First-principles data

formula & symmetry & case & method & remark & result \\
\hline
ordered K0.5Na0.5H & P4/mmm, No. 123 & (110) facet, 12.8 Å thick & HSE06 & - & theoretical minimum vertical band gap 3.937 eV \\
ordered MgBr0.5Cl1.5 & C2/m, No. 12 & ultrathin sheet, 2-layer slab & PBE+D3(BJ) & - & avg. NN distance rNN 2.535 Å; separation of the outermost nuclei along the surface normal 9.257 Å; average interlayer spacing 6.057 Å \\
Mg-Au compound Mg3Au & P63/mmc, No. 194 & magnesium-site cadmium (11-fold site), -0.8% biaxial strain in the (0001) plane, 1/24 doping & r²SCAN & doubtful: it includes the strain energy of another functional's geometry & substitution energy E_sub 0.06 eV \\
Pd-Ni compound PdNi & P-3m1, No. 164 & (10-10) facet, 6.9 Å thick & LDA & doubtful: it includes the strain energy of another functional's geometry & specific surface energy 2.11 J/m^2 \\
SrHBr & P4/nmm, No. 129 & neutral interstitial bromine, supercell of 24 atoms & PBEsol & doubtful: a label or description may not fit the structure that was computed & theoretical max. energy gap near EF 2.482 eV; theoretical HOMO-LUMO energy gap ΔEHL 0.418 eV \\
CsTlSnCl6 (cesium thallium tin chloride) & F-43m, No. 216 & - & r²SCAN & doubtful & hole effective mass mh* harmonically averaged over directions 1.766 m0 \\
WMo3SeTe7 & P3m1, No. 156 & neutral tellurium vacancy (site 7 of 7), 36-atom supercell, referenced to the pure elements & PBE & doubtful: it includes the strain energy of another functional's geometry & ΔEf 2.21 eV \\
rock-salt TiN & - & (001) facet, 16.8 Å thick & vdW-DF & doubtful: it includes the strain energy of another functional's geometry & specific surface energy 1.26 J/m^2 \\